Computed values

Compound; Case; Functional; Shortest Ag-Ir distance [Å]; Bader charge of the Ag solute [e]; Expansion normal to the boundary, relative to the clean one [Å]
Ag at the Σ11 (113)[1-10] symmetric tilt grain boundary in fcc Ir; substituting for Ir, 2.72 solute atoms per nm²; r²SCAN; 2.76; 0.20; 0.04